DFT results

[r2SCAN+rVV10] orthorhombic HfO2 (Pbcn, nonpolar) doped with 3.12 cation% Ta and 1.56 anion% N, zero external stress, random alloy modelled by one Hf31TaO63N SQS (remark: not checked against measurements): energy relative to the polar orthorhombic Pca2_1 phase = 60.3 meV per formula unit
[r2SCAN+rVV10] otherwise hydrogen-covered (000-1) face of 4H-SiC with bilayer steps, reaction H2O(g) → OH* + H* (dissociative adsorption; OH goes to the Si atom and H to the C atom) at an atom of a step's edge and a top atom bonded to it (bare Si and bare C), lateral cell area of 2.62 nm² (remark: not checked against measurements): energy of adsorption before reaction, with negative values for bound states = -1.00 eV, reaction energy ΔE, separated reactants → product = -3.88 eV